Ta5Ge3 (I4/mcm): theory against experiment

Lattice constant c
- calculated, RPBE: 12.17 Å
- calculated, BLYP: 12.26 Å
- calculated, r²SCANh: 12.01 Å
- calculated, DFT (LDA): 11.87 Å
- calculated, PBE+D3: 11.97 Å
- calculated, DFT-PBE: 12.1 Å
- calculated, LAK: 12.15 Å
- calculated, PBE0: 12.02 Å
- calculated, HSE06+D3: 11.85 Å
- calculated, vdW-DF2: 12.35 Å
- calculated, BEEF-vdW: 12.1 Å
- calculated, DFT-PBEsol: 11.96 Å
- calculated, DFT-HSE06: 11.86 Å
- calculated, DFT-r2SCAN: 12.03 Å
- measured: 12.01 Å (α)

Resistivity at 300 K
- calculated, DFT-r2SCAN: 32.39 μΩ cm
- calculated, the Boltzmann equation for a metal (on r²SCAN's electron-phonon coupling, with PBEsol's spin-orbit correction): 41.74 μΩ cm
- measured: 159.9 μΩ cm (α, 298 K)

Band gap
- calculated, AM05: 0.00 eV
- calculated, revPBE: 0.00 eV
- calculated, rSCAN: 0.00 eV
- calculated, DFT-PBE: 0.00 eV
- calculated, DFT-PBEsol: 0.00 eV
- calculated, DFT-r2SCAN: 0.00 eV
- calculated, MS2: 0.00 eV
- calculated, r²SCAN+rVV10: 0.00 eV
- calculated, PW91: 0.00 eV
- measured: 0 eV (α, metallic, no gap)